Calculations on tetragonal manganese selenide (P4/nmm) (lattice fixed to that of FeSe) with LDA yield a density of states within about 0.2 eV of the Fermi level of 0.672 states/eV per atom, a mean Fermi velocity of 2.543 10⁵ m/s, a spin polarisation near the Fermi level of -4.75 % and a largest spin moment on one atom of 1.258 μB.